Computed values

compound, theory, remark, result
β-Al0.75Ga1.25O3/β-Al1.5Ga0.5O3 on β-Al1.5Ga0.5O3(010), a dielectric-dependent hybrid + SOC, -, conduction-band offset (β-Al1.5Ga0.5O3 minus β-Al0.75Ga1.25O3) 0.759 eV; calculated Eg(β-Al0.75Ga1.25O3) 6.154 eV; calculated Eg(β-Al1.5Ga0.5O3) 7.064 eV
Ni3Hf/a-ZrO2 interface, r2SCAN meta-GGA, a learned potential made the glass, metal work function after separation from the dielectric 3.966 eV; unrelaxed W_sep 2.935 J/m2
ZrOs on Si(001), r2SCAN with HSE06 band edges, this method failed its lab check, n-type Schottky barrier height 0.29 eV; p-type Schottky barrier height 0.82 eV
Al(111)/LaOBr(001) (matlockite type), r2SCAN+rVV10, this method failed a lab check: a work of adhesion's change between two substrates, interface separation energy 0.25 J/m2; Wad (capped at 2γ_metal) 0.25 J/m2; contact angle θ 139 °
Tl on Cd2SeTe(110), r2SCAN with HSE06 band edges, this method failed a lab check: a barrier's change between two contacts on one III–V crystal; this method failed a lab check: a barrier's change between two nitrides or other such compounds on Si or Ge, n-type Schottky barrier height -0.02 eV; p-type Schottky barrier height 1.12 eV
"Pt2Si on Si(110), with segregated Y", r2SCAN with HSE06 band edges, this method failed its lab check, n-type Schottky barrier height 0.61 eV; p-type Schottky barrier height 0.51 eV
monolayer WSSe (Se side down) on TaSe2, r2SCAN+rVV10 with HSE06 band edges, "this method failed a lab check: a barrier's change between two contacts, against spectra", n-type Schottky barrier height 1.937 eV; p-type Schottky barrier height -0.007 eV
Fm-3m LiI(100)/P6_3/mmc Na3As(0001) stack, r2SCAN+rVV10, -, work of separation per unit area 0.37 J/m2; minimum interfacial distance 2.52 Å; interface dipole potential 0.89 eV
Os(0001)/Ta3N5(110) (pseudobrookite type), r2SCAN+rVV10, -, separation between the metal and substrate slabs 1.51 Å
P6_3/mmc Zr2N2S(0001)/P6_3/mmc WS2(0001) stack, r2SCAN+rVV10, -, work of separation per unit area 0.36 J/m2; minimum interfacial distance 3.17 Å; interface dipole potential 0.02 eV
P4/nmm BaZrN2(001) on a C2/m As2Te3(100) substrate, r2SCAN+rVV10 with HSE06 band edges, -, valence-band offset (BaZrN2 minus As2Te3) 0.25 eV; conduction-band offset (BaZrN2 minus As2Te3) 1.57 eV
Pnma Co2Si(001)/P-3m1 Ta2C(01-11) stack, r2SCAN+rVV10, -, work of separation per unit area 4.02 J/m2; minimum interfacial distance 1.89 Å; ΔΦ (Co2Si relative to Ta2C) 0.19 eV
P2_1/c MoO2(010)/Cmcm CaAg(010) stack, r2SCAN+rVV10, -, work of separation per unit area 1.96 J/m2; minimum interfacial distance 2.15 Å; ΔΦ (MoO2 relative to CaAg) 3.42 eV
Rh(001)/Si3N4(0001) (β-silicon nitride structure), r2SCAN+rVV10, this method failed its lab check, interface separation energy 2.77 J/m2; Wad (capped at 2γ_metal) 2.77 J/m2; contact angle θ 96 °
Ca3W on amorphous SiO2, r2SCAN meta-GGA, a learned potential made the glass, gate electrode EWF 2.920 eV; metal work function after separation from the dielectric 2.736 eV
Fm-3m Co2FeAl(110)/I-42d ZnSnP2(110) interface, r2SCAN+rVV10 with HSE06 band edges, this method failed a lab check: a barrier's change between two metals on one substrate, n-type Schottky barrier height 0.56 eV; p-type Schottky barrier height 1.16 eV
Rh(111)/ZnO(11−20) (wurtzite type), r2SCAN+rVV10, this method failed a lab check: a work of adhesion's change between two substrates, interface separation energy 1.73 J/m2; Wad (capped at 2γ_metal) 1.73 J/m2; contact angle θ 111 °
Sb(0001)/LaPO4(001) (monazite type), r2SCAN+rVV10, this method failed a lab check: a work of adhesion's change between two substrates, interface separation energy 0.31 J/m2; Wad (capped at 2γ_metal) 0.31 J/m2
Ag on BeTe(001), r2SCAN with HSE06 band edges, this method failed a lab check: a barrier's change between two contacts on one III–V crystal; this method failed a lab check: a barrier's change between two nitrides or other such compounds on Si or Ge, n-type Schottky barrier height 1.95 eV; p-type Schottky barrier height 0.46 eV
a-Ti0.8B0.2O1.63N0.18/SiGe interface, dielectric-dependent PBE0, a learned potential made the glass; this method failed its lab check, calculated Eg (insulator) 4.223 eV
"a-SiO2/largely crystalline HfO2 with a dipole layer of mixed oxide, 75% Sm plus 25% P", r2SCAN meta-GGA, a learned potential made the glass, threshold voltage shift ΔVth -0.531 V; additional thickness 3.112 Å; E_form per cation w.r.t. crystalline oxide -0.477 eV
Y/GaN(000-1) contact, r2SCAN with HSE06 band edges, this method failed its lab check, n-type Schottky barrier height 0.31 eV; p-type Schottky barrier height 2.84 eV
Fm-3m CaF2(110) on a P31c Si3N4(10-10) substrate, r2SCAN+rVV10 with HSE06 band edges, -, valence-band offset (CaF2 minus Si3N4) -3.47 eV; conduction-band offset (CaF2 minus Si3N4) -0.12 eV
crystalline Be/a-ZrO2 interface, r2SCAN meta-GGA, a learned potential made the glass; this method failed its lab check, gate electrode EWF 4.141 eV
YPt2 on AlGaN2(0001), r2SCAN meta-GGA, -, interfacial energy 0.74 J/m2
Fm-3m LaH2(110)/P4_12_12 SiO2(100) stack, r2SCAN+rVV10, -, minimum interfacial distance 2.45 Å; interface dipole potential -4.19 eV
Pmc21 AlGaN2(010) [wurtzite (10-10)] on I41/amd YPO4(110), r2SCAN+rVV10, -, work of separation per unit area 0.88 J/m2; minimum interfacial distance 1.97 Å; interface dipole potential 0.03 eV
Pbam PbZrO3(001) (distorted by relaxation)/Fm-3m Al(100) stack, r2SCAN+rVV10, carriers leaked into the film; it rests on a soft mode; an idealized interface; this method failed its lab check, inverse areal capacitance of the interface with ions free to relax 0.1 m²/F; additional equivalent oxide thickness (EOT) including ionic relaxation 0.0 Å
YSi/GaAs(001) contact, r2SCAN with HSE06 band edges, this method failed a lab check: a barrier's change between two contacts on one III–V crystal; this method failed a lab check: a barrier's change between two nitrides or other such compounds on Si or Ge, n-type Schottky barrier height 0.33 eV; p-type Schottky barrier height 0.90 eV
Fm-3m LaMg3(111) on Fddd RuAl2(001), r2SCAN+rVV10 with HSE06 band edges, this method failed a lab check: a barrier's change between two metals on one substrate, n-type Schottky barrier height 0.85 eV; p-type Schottky barrier height -0.26 eV
Pm-3m RuAl(111) on P312 SrGeTeO6(11-22), r2SCAN+rVV10, -, minimum interfacial distance 1.78 Å; interface dipole potential 0.45 eV
Fd-3m PrMg2(111)/I4_1/amd GdVO4(110) stack, r2SCAN+rVV10, -, minimum interfacial distance 2.06 Å; interface dipole potential -1.35 eV